Calculated properties

wurtzite AlN
functional: PET-MAD-S 1.6+D3(BJ) (machine-learned potential)
heat of formation: -1.69 eV/atom
expt.: formation enthalpy = -318 kJ/mol, or -1.648 eV/atom (298.15 K)

SnGeSi4O12 (space group C2)
functional: GGA-PBEsol
remark: doubtful
hole effective mass mh* harmonically averaged over directions: 3.735 m₀